When Heusler Co2MnSi (No. 225) ((111) biaxial strain, ε = -1%) is calculated with DFT-LDA (remark: doubtful: the average over energy may be far from the value at the Fermi level itself, and can even change the other way), the N(E) within ~0.2 eV of E_F is 0.394 states/eV per atom, the mean carrier speed at the Fermi energy is 4.200 10⁵ m/s and the spin polarization ratio near the Fermi energy is 44.68 %.

When FeIrMoPb (No. 160) (using the MoFeIrGe cell parameters) is calculated with DFT (PBEsol), the net magnetic moment μ is 0.00 Bohr magnetons per atom.

We ran GW (G0W0 from r2SCAN) on Sr3Sb2O8 (R-3m) (+1% biaxial strain in the (0001) plane) and found that its calculated E_g (direct) is 5.082 eV.

When Co2Fe9Pd (No. 123) is calculated with DFT (PBEsol), the ΔH_f is 0.01 eV per atom.

When beta-InSe (P63/mmc) (-2% uniaxial strain along [0001]) is calculated with r2SCAN+D3(BJ), the mean transverse normal strain is 0.288 %.

When Mn6PdRu (No. 200) is calculated with MACE-MPA-0 (machine-learned potential) (remark: not the ground state), the atomic volume is 12.8 Å³/atom.

When AlCo3Ru3 (No. 160) is calculated with PET-OMat-S (machine-learned potential) (remark: not the ground state), the ΔH_f is 0.07 eV per atom.

When Al3Fe4Mn (No. 123) (-1% uniaxial strain parallel to [001]) is calculated with HISS (remark: doubtful: it relaxed to a cell whose proportions differ from the given one's by over 8%), the N(E) within ~0.2 eV of E_F is 0.204 states/eV per atom, the spin polarization ratio near the Fermi energy is -5.41 %, the largest atomic spin magnetic moment is 4.194 μ_B, the elastic strain energy is 9.491 meV/atom and the uniaxial stress (tension positive) is 5.680 GPa.

When Cd2PbSe4Zn (No. 1) is calculated with DFT-LDA, the reciprocal of the direction-averaged inverse hole effective mass is 0.555 m_0.

When Cl2Mn (No. 125) is calculated with DFT-LDA, the effective mass of electrons is 1.07 m_0.

When AgIMg2O6 (No. 146) is calculated with SCAN (remark: doubtful: it includes the strain energy of another functional's geometry), the ΔH_f is -1.48 eV per atom.

When ordered CsSrP0.5As0.5 (No. 99) ((001) biaxial strain, ε = -1.5%) is calculated with PBE0, the calculated energy gap is 2.53 eV.